1. Mo5B5Sb (space group Cmmm, orthorhombic): r2SCAN meta-GGA heat of formation -0.41 eV atom⁻¹
2. Al2Ni6Tm3 (space group Im-3m, cubic): r2SCAN meta-GGA volume 15.3 Å³/atom